tetragonal AgBi2O4 [P4/ncc], at 300 K; r²SCAN; frequency ω at which the normalized cumulative κ_L of 100 nm grains reaches 50%: 40 cm^-1; frequency ω at which the normalized cumulative κ_L of 100 nm grains reaches 90%: 214 cm^-1
NdCrO3 [Pnma], at 300 K; r²SCAN+U; frequency ω at which the normalized cumulative κ_L of 100 nm grains reaches 50%: 76 cm^-1; frequency ω at which the normalized cumulative κ_L of 100 nm grains reaches 90%: 300 cm^-1
triclinic K2GeSe3 [P-1], at 300 K; r²SCAN+rVV10; frequency ω at which the normalized cumulative κ_L of 100 nm grains reaches 50%: 28 cm^-1; frequency ω at which the normalized cumulative κ_L of 100 nm grains reaches 90%: 110 cm^-1
MgGa2GeO6 [C2/c], at 300 K; r²SCAN; frequency ω at which the normalized cumulative κ_L of 100 nm grains reaches 50%: 63 cm^-1; frequency ω at which the normalized cumulative κ_L of 100 nm grains reaches 90%: 234 cm^-1
Ca4GeSi [R-3m], at 600 K; r²SCAN; frequency ω at which the normalized cumulative κ_L of 100 nm grains reaches 50%: 84 cm^-1; frequency ω at which the normalized cumulative κ_L of 100 nm grains reaches 90%: 170 cm^-1
triclinic ZnInGaTeSe3 [P1], at 300 K; r²SCAN+rVV10; frequency ω at which the normalized cumulative κ_L of 100 nm grains reaches 50%: 42 cm^-1; frequency ω at which the normalized cumulative κ_L of 100 nm grains reaches 90%: 75 cm^-1
orthorhombic Gd2ZrO5 [Cmcm], at 600 K; r²SCAN; frequency ω at which the normalized cumulative κ_L of 100 nm grains reaches 50%: 70 cm^-1; frequency ω at which the normalized cumulative κ_L of 100 nm grains reaches 90%: 258 cm^-1
K2MnU3O11 [R-3c], at 300 K; r²SCAN+U; frequency ω at which the normalized cumulative κ_L of 100 nm grains reaches 50%: 55 cm^-1; frequency ω at which the normalized cumulative κ_L of 100 nm grains reaches 90%: 501 cm^-1
hexagonal SrAgP [P6_3/mmc], at 600 K; r²SCAN; frequency ω at which the normalized cumulative κ_L of 100 nm grains reaches 50%: 71 cm^-1; frequency ω at which the normalized cumulative κ_L of 100 nm grains reaches 90%: 140 cm^-1
tetragonal BaGa4Sb2O12 [I4/m], at 600 K; r²SCAN; frequency ω at which the normalized cumulative κ_L of 100 nm grains reaches 50%: 74 cm^-1; frequency ω at which the normalized cumulative κ_L of 100 nm grains reaches 90%: 231 cm^-1
LiDyO2 [Pnma], at 300 K; r²SCAN; frequency ω at which the normalized cumulative κ_L of 100 nm grains reaches 50%: 80 cm^-1; frequency ω at which the normalized cumulative κ_L of 100 nm grains reaches 90%: 194 cm^-1
monoclinic Co(SO4)2 [C2/m], at 300 K; r²SCAN+U+rVV10; frequency ω at which the normalized cumulative κ_L of 100 nm grains reaches 50%: 98 cm^-1; frequency ω at which the normalized cumulative κ_L of 100 nm grains reaches 90%: 347 cm^-1